Task: estimate the SevenNet-0 (machine-learned potential) result for PuZn2 (Fd-3m).
Answer: E<sub>f</sub> -0.23 eV per atom

Q: What does BEEF-vdW give for SrBi<sub>2</sub>HfO<sub>6</sub> (R3, rhombohedral) (remark: doubtful: it includes the strain energy of another functional's geometry)?
A: The E<sub>f</sub> is -2.29 eV per atom.

Q: What does WC give for ordered Ba<sub>0.25</sub>Sr<sub>0.75</sub>Si<sub>2</sub> (P-3m1, trigonal) (remark: doubtful: it includes the strain energy of another functional's geometry)?
A: The E<sub>f</sub> is -0.42 eV per atom.

Q: What does DFT-r2SCAN give for CaAuBi2 (P4/nmm)?
A: The E<sub>f</sub> is -0.49 eV per atom.

Q: What does r²SCAN+rVV10 give for Ni3Pt (P63/mmc) (remark: doubtful: it includes the strain energy of another functional's geometry)?
A: The E<sub>f</sub> is -0.06 eV per atom.

Task: estimate the PET-OMat-S (machine-learned potential) result for a two-dimensional crystal of Bi<sub>3</sub>Se<sub>4</sub> (R-3m, rhombohedral) (1 monolayer) (remark: doubtful: it includes the strain energy of another functional's geometry).
Answer: E<sub>f</sub> -0.30 eV per atom

Q: What does BEEF-vdW give for PtAg<sub>3</sub> (C2/m, monoclinic) (remark: doubtful: it includes the strain energy of another functional's geometry)?
A: The E<sub>f</sub> is 0.01 eV per atom.

Q: What does BEEF-vdW give for Cu<sub>3</sub>Au<sub>5</sub> (Amm2, orthorhombic) (remark: doubtful: it includes the strain energy of another functional's geometry)?
A: The E<sub>f</sub> is 0.02 eV per atom.

Q: What does SevenNet-0 (machine-learned potential) give for Fe<sub>2</sub>CuAl<sub>2</sub>Ga (I4/mmm, tetragonal)?
A: The E<sub>f</sub> is -0.26 eV per atom.

Task: estimate the MACE-MPA-0 (machine-learned potential) result for GeSi<sub>13</sub> (R3m, rhombohedral).
Answer: E<sub>f</sub> 0.00 eV per atom

Q: What does PET-OMAD-S (machine-learned potential) give for Cu<sub>3</sub>Pd<sub>3</sub>Au<sub>6</sub>In<sub>4</sub> (Fmmm, orthorhombic)?
A: The E<sub>f</sub> is -0.23 eV per atom.

Task: estimate the DFT (LDA) result for SrAgAuSiTe3Se (P1) (remark: doubtful: it includes the strain energy of another functional's geometry).
Answer: E<sub>f</sub> -0.43 eV per atom

Q: What does LAK give for ordered NbMo<sub>0.5</sub>W<sub>0.5</sub>Se<sub>4</sub> (Pm, monoclinic) (remark: doubtful: it includes the strain energy of another functional's geometry)?
A: The E<sub>f</sub> is -0.71 eV per atom.

Q: What does rev-vdW-DF2 give for LaRhSi2 (Cmcm) (remark: doubtful: it includes the strain energy of another functional's geometry)?
A: The E<sub>f</sub> is -0.88 eV per atom.

Task: estimate the DFT-HSE06 result for Ca2Sn2AsP (P4mm) (remark: doubtful: it includes the strain energy of another functional's geometry).
Answer: E<sub>f</sub> -0.78 eV per atom

Q: What does DFT-PBEsol give for VSb<sub>3</sub>Rh<sub>12</sub> (Im-3m, cubic)?
A: The E<sub>f</sub> is -0.29 eV per atom.

Task: estimate the DFT-PBEsol result for ordered ZrZnGa<sub>0.5</sub>Al<sub>0.5</sub> (P-6m2, hexagonal).
Answer: E<sub>f</sub> -0.50 eV per atom

Task: estimate the rev-vdW-DF2 result for ordered Nb<sub>3</sub>Se<sub>0.5</sub>S<sub>1.5</sub> (Amm2, orthorhombic).
Answer: E<sub>f</sub> -0.79 eV per atom

Task: estimate the PET-OMat-S (machine-learned potential) result for Ti<sub>5</sub>S<sub>4</sub> (I4/m, tetragonal).
Answer: E<sub>f</sub> -1.29 eV per atom

Q: What does DFT-r2SCAN give for ordered Rb<sub>0.5</sub>K<sub>0.5</sub>HI<sub>2</sub> (I422, tetragonal)?
A: The E<sub>f</sub> is -0.98 eV per atom.

Q: What does BLYP give for Y<sub>3</sub>Ge<sub>4</sub> (Cmcm, orthorhombic) (remark: doubtful: it includes the strain energy of another functional's geometry)?
A: The E<sub>f</sub> is -0.68 eV per atom.

Task: estimate the mBEEF result for ordered Sr<sub>2</sub>Sn<sub>0.5</sub>Si<sub>0.5</sub>O<sub>4</sub> (F222, orthorhombic).
Answer: E<sub>f</sub> -2.91 eV per atom

Q: What does DFT-PBEsol give for ordered Ba<sub>1.5</sub>Ca<sub>0.5</sub>PdO<sub>3</sub> (C2, monoclinic)?
A: The E<sub>f</sub> is -2.10 eV per atom.

Task: estimate the r²SCAN+SOC result for AuCu<sub>2</sub>Sn<sub>3</sub> (R-3, rhombohedral) (remark: doubtful: it includes the strain energy of another functional's geometry).
Answer: E<sub>f</sub> -0.05 eV per atom

Task: estimate the DFT (LDA) result for Sc6GeS5 (C2/m) (remark: doubtful: it includes the strain energy of another functional's geometry).
Answer: E<sub>f</sub> -1.93 eV per atom

Q: What does r²SCAN+rVV10 give for La<sub>2</sub>Fe<sub>2</sub>P<sub>2</sub>N (C2/m, monoclinic) (remark: doubtful: it includes the strain energy of another functional's geometry)?
A: The E<sub>f</sub> is -1.05 eV per atom.

Q: What does rev-vdW-DF2 give for Pd<sub>6</sub>NiAl<sub>2</sub> (Fmmm, orthorhombic) (remark: doubtful: it includes the strain energy of another functional's geometry)?
A: The E<sub>f</sub> is -0.56 eV per atom.

Task: estimate the DFT-HSE06 result for Hf2Zr10AlGaSb4 (Imm2).
Answer: E<sub>f</sub> -0.73 eV per atom

Task: estimate the DFT-PBEsol result for WIr2In (P4/mmm).
Answer: E<sub>f</sub> -0.21 eV per atom

Q: What does SCAN give for Fr<sub>2</sub>MgSe<sub>2</sub> (Ibam, orthorhombic) (remark: doubtful: it includes the strain energy of another functional's geometry)?
A: The E<sub>f</sub> is -1.41 eV per atom.

Task: estimate the optPBE-vdW result for InBi (P-6m2, hexagonal) (remark: doubtful: it includes the strain energy of another functional's geometry).
Answer: E<sub>f</sub> 0.07 eV per atom

Task: estimate the AM05 result for ordered PbSnSe<sub>1.25</sub>S<sub>0.25</sub>Te<sub>0.5</sub> (Fmm2, orthorhombic) (remark: doubtful: it includes the strain energy of another functional's geometry).
Answer: E<sub>f</sub> -0.47 eV per atom